| Crystal | Space group | Case | Method | Remark | Result |
|---|---|---|---|---|---|
| Ga4PN2Sb | I-42m, #121 | - | r²SCAN | - | average DOS within approximately ±0.2 eV of the Fermi level 0.132 states/eV per atom |
| Ti2ZrHfO8 | C222, #21 | - | mBJ | doubtful | average electron effective mass 1.10 m₀ |
| ordered Sn0.5Si0.5O2 | Pmmm, #47 | - | r²SCAN | - | longest Si bond length in the first coordination shell 2.002 Å |
| Pt2TiS2Se4 | - | nanosheet, uniaxial strain εxx = -1%, x ∥ shortest lattice vector | PBEsol | - | directionally averaged hole effective mass (harmonic mean) 0.302 m₀; strain energy 0.862 meV/atom; σ2D (uniaxial, tensile positive) -0.716 N/m |
| Ta5Ge3 | I4/mcm | +0.75% biaxial strain in the (001) plane | PBEsol | - | average DOS within approximately ±0.4 eV of the Fermi level 0.381 states/eV per atom; strain energy 2.063 meV/atom; half-trace of the in-plane stress tensor (compression negative) 2.795 GPa |
| Mg2Sr2Li2O5 | P-3m1, #164 | - | SCAN | - | computed electronic band gap 3.59 eV |
| ordered Sn0.75Si0.25O2 | Cmmm, #65 | ε_[001] = +2%, uniaxial | PBE | - | cell volume per atom 11.4 A^3/atom |
| CoS | P4/nmm, #129 | constrained to the FeS lattice | PBE+D3(BJ) | - | average DOS within approximately ±0.2 eV of the Fermi level 0.849 states/eV per atom; mean carrier speed at the Fermi energy 2.944 10⁵ m/s; spin polarisation in the vicinity of the Fermi level 38.42 %; maximum local spin moment 0.361 μB; directionally averaged bare plasma frequency 3.970 eV; in-plane Drude plasma frequency 4.745 eV |